First-principles data

Task: estimate the LAK on r²SCAN geometries result for a Ga atom (bonded to 4 O; 3.72 Å from the defect) at an O vacancy holding two H (charge 0; as two H on metals; the missing O was bonded to 2 In, 1 Ga and 1 Zn; nearest metals In at 2.0 Å, Ga at 2.3 Å, In at 2.5 Å, Zn at 2.5 Å and Zn at 3.4 Å) in low-density amorphous InGaZnO4 (4.75 g/cm³) (remark: such values missed their lab check; a learned potential made the glass).
Answer: quadrupole coupling C_Q of ⁷¹Ga -25.0 MHz